crystal	case	theory	remark	energy relative to bulk rutile (P42/mnm) and isolated HCl at 0 K [meV per cation]	ΔE_bulk of the parent crystal vs. rutile (P42/mnm) [meV per cation]
suspended 4-cation-layer-thick TiO2 membrane cut parallel to the (101) plane of anatase (I41/amd)	2×1 cell, with 2 HCl taken up on each face per 39 Å² cell	PBEsol on r2SCAN+rVV10 geometries	not checked against measurements; these methods wrongly put other TiO2 phases below rutile	-145.1	-63.4